formula & case & functional & remark & result \\
\hline
gas-phase dissociative electron attachment e⁻ + CoMe(CO)3 → Co(CO)3 + CH3⁻ & - & PBE0-D3(BJ)//ωB97X-D3(BJ) & not checked against measurements; the double hybrid and the other functionals disagree; a ground state's spin is unsure & E$_{th}$ (thermochemical, 0 K) 1.63 eV \\
a free-standing (111) film of 5 cation layers cut from monoclinic (P21/c) HfO2 & with 2 × (O replaced by NH) on each face per 49 Å² cell & r²SCAN+rVV10 & not checked against measurements & (d_1,2 − d$_{bulk}$)/d$_{bulk}$ for cation planes numbered from the surface (mean over both sides of the slab) -1.5 %; (d_2,3 − d$_{bulk}$)/d$_{bulk}$ for cation planes numbered from the surface (mean over both sides of the slab) 0.1 % \\
gas-phase reaction MoO2Cl2 + H2O → MoO2Cl(OH) + HCl & - & CCSD(T)//PBE0-D3(BJ) & not checked against measurements; the barrier from the reactants' complex may be much higher & enthalpy of activation, ΔH‡, at T = 298 K for a single step, with separated reactants as the zero of enthalpy 50.1 kJ mol⁻¹ \\
reaction W(CO)$_{6}$(gas) + 2 SiH$_{3}$CH$_{3}$(gas) ⟶ WSi$_{2}$(solid) + 6 CO(gas) + 2 H$_{2}$(gas) + 2 CH$_{4}$(gas) & - & rev-vdW-DF2 & this method missed its lab check, putting depositions too far uphill & electronic energy of reaction 3.12 eV; reaction Gibbs energy at 200 °C with all gaseous species at partial pressures of 1 bar -1.45 eV; reaction Gibbs energy at 300 °C with all gaseous species at partial pressures of 1 bar -2.33 eV; reaction Gibbs energy at 400 °C with all gaseous species at partial pressures of 1 bar -3.21 eV \\